1. (101)-oriented alpha-cristobalite SiO2 with 4.9 Q3 Si-OH surface sites per nm², band of the antisymmetric C-H stretch of CH3 bonded to Si (6 modes per cell) at the reacting site before the step O-SiMe3* + SiCl4 → O-SiCl3* + SiMe3Cl (earlier: SiMe3(NMe2) binds at O-H and loses NMe2 as HNMe2), 1.6 nm² surface cell: rev-vdW-DF2 (remark: such values missed their lab check in r2SCAN+rVV10) harmonic band position averaged over modes with intensities as weights 3010 cm^-1